First-principles data

crystal, space group, case, method, remark, WF [eV]
(001) orthorhombic Sc2SbSe surface, "Pmmn, no. 59", 6.9 Å film, v2-sregTM, -, 4.49
tetragonal HfFeGe (hafnium iron germanide), "I4/mmm, no. 139", "(100) face, 7.5 Å film", DFT-r2SCAN, doubtful, 4.46
orthorhombic GdPd2Si (gadolinium palladium silicide), "Pnma, no. 62", "(100) face, 11.0 Å film", DFT-PBEsol, -, 4.51
tetragonal Ti4Co5Cu intermetallic, "P4/mmm, no. 123", "(101) face, 8.7 Å film", DFT-r2SCAN, doubtful, 3.72
ZrCu2Zn, Fm-3m, "(110) surface, 4.3 Å film", HSE12s, -, 3.97
tetragonal LaRuNiGa2 intermetallic, "P4/nmm, no. 129", "(100) face, 8.7 Å film", DFT-r2SCAN, -, 3.84
tetragonal Pd6CuAs (palladium copper arsenide), "I4/mmm, no. 139", "(100) face, 6.1 Å film", DFT-HSE06, -, 4.98
trigonal HfZrVS6 (hafnium zirconium vanadium sulfide), "P312, no. 149", "sheet, 1 layer", DFT (LDA), -, 6.16
tetragonal La2Rh2In intermetallic, "P4/mbm, no. 127", "(100) face, 11.4 Å film", DFT (LDA), -, 2.80
tetragonal Ti5MoCu2 intermetallic, "I4/mmm, no. 139", "(100) face, 8.9 Å film", DFT-HSE06, -, 4.19
hexagonal FeGa2Al6 intermetallic, "P-62m, no. 189", "(10-10) face, 12.1 Å film", r2SCAN+SOC, -, 4.25
Ba2PtAuAl4 intermetallic, -, "(010) film, about 8 Å thick (on the ordered crystal's own axes)", HISS+SOC, doubtful: this k-mesh is coarse for a metal, 3.81